Simulation summary

Se$_3$S$_5$ (space group Cm, No. 8) was studied in PBEsol+D3 (remark: doubtful: it includes the strain energy of another functional's geometry), where its energy of mixing from Se and S in the Pbam structure equals 25.56 meV/atom.